DFT results

Crystal, Space group, System, Functional, Remark, Surface energy per unit area [J/m^2]
Ta3WMo2, P4/mmm, "(110) facet, d_slab = 9.0 Å", EAM (force field), -, 2.2
Lu2TiO5, Cmcm, "(001) surface, 10.3 Å film", DFT-PBEsol, -, 1.4
BaSnNb2O8, C2/m, "(110) facet, d_slab = 10.0 Å", DFT-PBEsol, -, 0.7
Rh2ZnGe, Fm-3m, "(110) facet, d_slab = 8.4 Å", DFT-PBEsol, -, 1.4
Pd2CuIn, I4/mmm, "(100) facet, d_slab = 8.1 Å", r2SCAN+SOC, -, 1.4
HfCuGe2, P4/nmm, "(101) facet, d_slab = 3.5 Å", DFT-HSE06, doubtful: it includes the strain energy of another functional's geometry, 1.5
Ti3Ir2CuGaAl2, Amm2, "(010) facet, d_slab = 18.6 Å", vdW-DF-C09, doubtful: it includes the strain energy of another functional's geometry, 2.8
YNiIn2, Cmcm, "(001) facet, d_slab = 3.6 Å", DFT-HSE06, doubtful: it includes the strain energy of another functional's geometry, 1.4
FePTe, P2_1/c, "(001) facet, d_slab = 8.2 Å", DFT-r2SCAN, -, 1.1
Sr2AgZn, P4/mmm, "(110) surface, 5.4 Å film", DFT-HSE06, doubtful: it includes the strain energy of another functional's geometry, 0.5
Fe6Co5Ni, P-3m1, "(10-10) facet, d_slab = 6.9 Å", DFT-r2SCAN, -, 2.8
Mg2ZrIr3, Cmmm, "(010) facet, d_slab = 13.4 Å", PET-OMAD-S (machine-learned potential), -, 2.2
Nb5Ir4Pd, P4/mmm, "(101) facet, d_slab = 8.4 Å", DFT-HSE06, doubtful: it includes the strain energy of another functional's geometry, 2.8
CoCu5Al4, C2/m, "(010) facet, d_slab = 4.0 Å", PET-OMat-S (machine-learned potential), -, 1.3
Ru3Co, P6_3/mmc, "(0001) facet, d_slab = 8.3 Å", DFT-r2SCAN, -, 2.7
Sc2IrAg, Fm-3m, "(110) facet, d_slab = 6.9 Å", PET-OMat-S (machine-learned potential), -, 1.2